Calculated properties

When Ta₇Pt₆ [R-3m] is calculated with EAM (force field), the minimum optical phonon frequency ω_min at the Γ point (imaginary modes negative) is 33.11 cm^-1.